Formula  Symmetry  System  Functional  Remark  Result
ScAlCO(01-12)/RuSi(100) junction  -  -  r2SCAN+rVV10  -  work of separation 1.65 J/m²; shortest distance across 1.77 Å; interface dipole -1.16 eV
FeMg/amorphous SiO2  -  -  r2SCAN with HSE06 band edges  a learned potential made the glass; doubtful  hole barrier 5.85 eV
LuS(100)/SrO(100) stack  -  -  r2SCAN+rVV10 with HSE06 band edges  this method failed a lab check: a barrier's change between two metals on one substrate  electron barrier -0.172 eV; hole barrier 4.95 eV
BeZn2P2  No. 137  start: r²SCAN  G₀W₀@r2SCAN  -  least direct gap by G0W0 from r2SCAN 1.60 eV; excess of the least direct gap over the band gap by G0W0 from r2SCAN 0.02 eV